{"formula": "Ta3Re4Al", "sg": "I4/mmm", "case": "(110) surface", "xc": "r²SCAN", "surface energy σ [J m⁻²]": 3.59}
{"formula": "cubic antiperovskite MgNi3C", "xc": "r²SCAN", "remark": "the magnetic order is undecided", "largest atom-resolved magnetic moment [μ_B]": 0.16, "Js [T]": 0.12, "spin polarization ratio at the Fermi energy (absolute value) [%]": 65, "energy gain of the FM state over the most stable alternative spin configuration [meV per magnetic atom]": 1}
{"formula": "NiAs2O6", "sg": "P-31m, No. 162", "xc": "r²SCAN+U", "density [g/cc]": 5.76, "E_compound − E_competing phases [meV atom⁻¹]": -52}
{"formula": "ZrOsB (20-21)", "sg": "P-62m, No. 189", "xc": "r²SCAN", "surface energy σ [J m⁻²]": 2.90}